Calculated properties

## CaSc(BO3)2 [R-3]
DFT-r2SCAN results
average net Bader charge per Ca atom: 1.66 e
average net Bader charge per Sc atom: 2.18 e
average net Bader charge per B atom: 2.42 e
average net Bader charge per O atom: -1.45 e

## Sc$_5$MgPd$_4$ [P4/mmm]
DFT-r2SCAN results
average net Bader charge per Sc atom: 1.49 e
average net Bader charge per Mg atom: -0.20 e
average net Bader charge per Pd atom: -1.81 e

## Tl$_2$ThU$_3$O$_{12}$ [R$\bar{3}$m]
DFT-r2SCAN results
average net Bader charge per Tl atom: 0.82 e
average net Bader charge per Th atom: 2.84 e
average net Bader charge per U atom: 3.03 e
average net Bader charge per O atom: -1.13 e

## Na3Mn2Te4 [C2/c]
r2SCAN+rVV10 results
average net Bader charge per Na atom: 0.85 e
average net Bader charge per Mn atom: 0.89 e
average net Bader charge per Te atom: -1.08 e

## Sr$_6$Os$_2$ON$_6$ [R$\bar{3}$]
DFT-r2SCAN results
average net Bader charge per Sr atom: 1.47 e
average net Bader charge per Os atom: 0.86 e
average net Bader charge per O atom: -1.50 e
average net Bader charge per N atom: -1.47 e

## RaSn2Cl6 [C2/m]
r2SCAN+rVV10 results
average net Bader charge per Ra atom: 1.68 e
average net Bader charge per Sn atom: 1.30 e
average net Bader charge per Cl atom: -0.71 e

## InRhBr6 [C2]
r2SCAN+rVV10 results
average net Bader charge per In atom: 1.50 e
average net Bader charge per Rh atom: 0.73 e
average net Bader charge per Br atom: -0.37 e

## SrCa$_2$ZnF$_8$ [P2/m]
DFT-r2SCAN results
average net Bader charge per Sr atom: 1.71 e
average net Bader charge per Ca atom: 1.69 e
average net Bader charge per Zn atom: 1.53 e
average net Bader charge per F atom: -0.83 e

## monoclinic K₂Sc₂UTe₆ [C2/m]
r2SCAN+rVV10 results
average net Bader charge per K atom: 0.80 e
average net Bader charge per Sc atom: 1.71 e
average net Bader charge per U atom: 1.80 e
average net Bader charge per Te atom: -1.14 e

## LaPSe [Pnma]
r2SCAN+rVV10 results
average net Bader charge per La atom: 1.77 e
average net Bader charge per P atom: -0.57 e
average net Bader charge per Se atom: -1.20 e

## K$_3$Tl$_3$MnBr$_8$ [R$\bar{3}$m]
r2SCAN+U+rVV10 results
average net Bader charge per K atom: 0.84 e
average net Bader charge per Tl atom: 0.68 e
average net Bader charge per Mn atom: 1.37 e
average net Bader charge per Br atom: -0.74 e

## Sr2ZnIn7 [P-4m2]
DFT-r2SCAN results
average net Bader charge per Sr atom: 1.41 e
average net Bader charge per Zn atom: -0.23 e
average net Bader charge per In atom: -0.37 e